At the transition-state theory on r2SCAN+rVV10 level, dimethylbis(methylcyclopentadienyl)hafnium adsorbed on clean Cu(111) (surface cell area 1.48 nm², p = 10 Pa) shows a log10 θeq of the intact molecule at 250 °C, neglecting reactions of -2.4.
At the HSE06-D3(BJ)//r2SCAN+rVV10 level, diethylzinc adsorbed on a full inhibitor layer of aniline (bound by aniline + OH* → C6H6N* + H2O; 4.2 per nm²), less one molecule per cell, on amorphous HfO2 with 6.7 OH per nm² (1.19 nm² cell) (remark: not checked against measurements; one patch of a glass that a learned potential made) shows an adsorption energy of the intact molecule, negative when bound of -0.80 eV.
According to transition-state theory on rev-vdW-DF2//r2SCAN+rVV10, the reaction Ru(C6H6)(chd·H)* + H2 → RuH(C6H6)* + chd·H2 on amorphous Al2O3 (7.2 OH per nm²) after chemisorption of Ru(C6H6)(chd) as O-Ru(C6H6)(chd·H)* at O-H* sites, with no ligand released (surface cell area 1.11 nm², p = 10 Pa) (remark: not checked against measurements; a higher saddle may lie on the way; a lower path may exist; one patch of a glass that a learned potential made; the slab has a lower form) has a log k (base 10, k in s⁻¹) for the surface reaction from the adsorbed state at 250 °C of 3.7.
At the transition-state theory on r2SCAN+rVV10 level, the reaction C8H17S* → C8H17* + S* at a full inhibitor layer of 1-octanethiol (bound by OctSH → C8H17S* + ½ H2; 5.7 per nm²) on clean Ru(0001) (simulation cell cross-section 1.57 nm²) (remark: this method missed its lab check on layers' densities and losses; the products may lie far above their lowest places; with estimated vibrations) shows a log kb (base 10, backward reaction, s⁻¹) at 250 °C of 10.2.